crystal & case & theory & remark & segregation energy from a substitutional site in bulk Cu (negative if bound) (most stable site) [eV] \\
\hline
Be at the Σ5 (310)[001] symmetric tilt grain boundary in fcc Cu & one solute atom per 0.81 nm² & PBEsol & the same calculation in r2SCAN missed its lab check & -0.54 \\